Formula, Space group, Method, ΔEf [eV atom⁻¹], expt.
PRuV, #62, r²SCAN, -0.80, -
La4Ni3Zn, #25, r²SCAN, -0.26, -
Cs2Zn3NpF12, R-3m, r²SCAN+U, -3.08, -
Ca2Au7In, P-4m2, r²SCAN, -0.51, -
Ca2NRuZn, #123, r²SCAN, -0.50, -
Ag6Ga4Sr, #187, r²SCAN, -0.15, -
GaNb2Pt, #123, r²SCAN, -0.51, -
CoPdTe4, #10, r²SCAN+rVV10, -0.27, -
K4PdO4, I4/m, r²SCAN, -1.14, -
Ba6In2O, Fm-3m, r²SCAN, -0.88, -
AlCs3Te3, #14, r²SCAN+rVV10, -1.18, -
Ti2PdPt, P4/mmm, r²SCAN, -0.78, -
Al2Cu9La, #141, r²SCAN, -0.20, -
H2O4Se, #19, r²SCAN+rVV10, -0.78, formation enthalpy = -530.1 kJ/mol (298 K)
Cu4Ga4La3, #71, r²SCAN, -0.47, -
Br4LiY, #10, r²SCAN+rVV10, -1.98, -
Al3NbRu4, #47, r²SCAN, -0.70, -
CuHfInSe3, #63, r²SCAN, -0.93, -
In4Ni4Sr3, #217, r²SCAN, -0.33, -
La3Rh3Ga2, Cmcm, r²SCAN, -0.82, -
As2Hf7Sb2, #44, r²SCAN, -0.69, -
AsCaPd3, #74, r²SCAN, -0.66, -
BrF3KSb, #2, r²SCAN, -2.36, -
HO5PrS, #14, r²SCAN, -2.27, -